Task: estimate the PBEsol+DMFT result for Rh₅Ni₃ (I-4m2).
Answer: largest long-lived d-shell local moment in the paramagnetic state 0.267 μ_B, largest instantaneous d-shell moment m_inst 1.295 μ_B and quasiparticle mass enhancement 1.519

Task: estimate the PBEsol+DMFT result for Pd6In2SnSb (P-6m2).
Answer: largest long-lived d-shell local moment in the paramagnetic state 0.019 μ_B, largest instantaneous d-shell moment m_inst 0.691 μ_B and quasiparticle mass enhancement 1.017

Task: estimate the PBEsol+DMFT result for Hf₂CrMn (Fm-3m) ([111] axis strained uniaxially by -3%).
Answer: largest long-lived d-shell local moment in the paramagnetic state 1.806 μ_B, largest instantaneous d-shell moment m_inst 2.543 μ_B and quasiparticle mass enhancement 2.616

Task: estimate the PBEsol+DMFT result for Hf₃VC₃N (Cm) (in the unit cell of Ti₃VC₃N).
Answer: largest long-lived d-shell local moment in the paramagnetic state 0.035 μ_B, largest instantaneous d-shell moment m_inst 1.714 μ_B and quasiparticle mass enhancement 1.072

Task: estimate the PBEsol+DMFT result for Ta₆MoCo₅ (Immm) (remark: not the ground state).
Answer: largest long-lived d-shell local moment in the paramagnetic state 0.904 μ_B, largest instantaneous d-shell moment m_inst 1.653 μ_B and quasiparticle mass enhancement 2.230

Q: What does PBEsol+DMFT give for MgPd₂O₃ (C2/m)?
A: The largest long-lived d-shell local moment in the paramagnetic state is 1.378 μ_B and the largest instantaneous d-shell moment m_inst is 1.595 μ_B.

Q: What does PBEsol+DMFT give for MoWIr₂Co₄ (Amm2)?
A: The largest long-lived d-shell local moment in the paramagnetic state is 0.325 μ_B, the largest instantaneous d-shell moment m_inst is 1.763 μ_B and the quasiparticle mass enhancement is 1.471.

Task: estimate the PBEsol+DMFT result for WRh₂Al (P4/mmm) (+2% equibiaxial strain in (100)).
Answer: largest long-lived d-shell local moment in the paramagnetic state 0.057 μ_B, largest instantaneous d-shell moment m_inst 1.206 μ_B and quasiparticle mass enhancement 1.062

Task: estimate the PBEsol+DMFT result for GdCo₂Ge₂ (I4/mmm) (in the unit cell of NpCo₂Ge₂).
Answer: largest long-lived d-shell local moment in the paramagnetic state 0.182 μ_B, largest instantaneous d-shell moment m_inst 1.408 μ_B and quasiparticle mass enhancement 1.307

Task: estimate the PBEsol+DMFT result for Ti₂AlN MAX phase.
Answer: largest long-lived d-shell local moment in the paramagnetic state 0.087 μ_B, largest instantaneous d-shell moment m_inst 1.553 μ_B and quasiparticle mass enhancement 1.165

Q: What does PBEsol+DMFT give for Sr₂Cu₂O₅ (Pbam) ([001] axis strained uniaxially by -3%)?
A: The largest long-lived d-shell local moment in the paramagnetic state is 0.012 μ_B, the largest instantaneous d-shell moment m_inst is 0.861 μ_B and the quasiparticle mass enhancement is 1.147.

Task: estimate the PBEsol+DMFT result for Mn₃Co₂PtCu₂ (Fmm2).
Answer: largest long-lived d-shell local moment in the paramagnetic state 3.311 μ_B and largest instantaneous d-shell moment m_inst 3.518 μ_B